First-principles data

Task: estimate the r²SCAN result for chalcopyrite lithium aluminum telluride (carriers: holes, per-atom: 0.05).
Answer: superconducting temperature with 0.05 holes per atom in r2SCAN 0.8 K, superconducting temperature by anisotropic theory with 0.05 holes per atom in r2SCAN 0.9 K, electron-phonon coupling λ with 0.05 holes per atom in r2SCAN 0.54 and logarithmic mean energy of the phonons that couple with 0.05 holes per atom in r2SCAN 6.4 meV

Task: estimate the r²SCAN result for ordered In0.75Ga0.25P in I-42m (carriers: holes, per-atom: 0.05).
Answer: superconducting temperature with 0.05 holes per atom in r2SCAN 0.0 K, superconducting temperature by anisotropic theory with 0.05 holes per atom in r2SCAN 0.0 K, electron-phonon coupling λ with 0.05 holes per atom in r2SCAN 0.188 and logarithmic mean energy of the phonons that couple with 0.05 holes per atom in r2SCAN 17.0 meV

Task: estimate the r²SCAN result for HgAg2SiTe4 in I-42m (carriers: holes, per-atom: 0.05).
Answer: superconducting temperature with 0.05 holes per atom in r2SCAN 0.0 K, superconducting temperature by anisotropic theory with 0.05 holes per atom in r2SCAN 0.0 K, electron-phonon coupling λ with 0.05 holes per atom in r2SCAN 0.307 and logarithmic mean energy of the phonons that couple with 0.05 holes per atom in r2SCAN 6.3 meV

Q: What does r²SCAN give for CdPb3Se4 in Cmmm (carriers: holes, per-atom: 0.05)?
A: The superconducting temperature with 0.05 holes per atom in r2SCAN is 2.5 K, the superconducting temperature by anisotropic theory with 0.05 holes per atom in r2SCAN is 3.0 K, the electron-phonon coupling λ with 0.05 holes per atom in r2SCAN is 0.659 and the logarithmic mean energy of the phonons that couple with 0.05 holes per atom in r2SCAN is 7.9 meV.

Task: estimate the r²SCAN result for chalcopyrite lithium indium telluride (carriers: holes, per-atom: 0.05).
Answer: superconducting temperature with 0.05 holes per atom in r2SCAN 0.0 K, superconducting temperature by anisotropic theory with 0.05 holes per atom in r2SCAN 0.0 K, electron-phonon coupling λ with 0.05 holes per atom in r2SCAN 0.34 and logarithmic mean energy of the phonons that couple with 0.05 holes per atom in r2SCAN 6.2 meV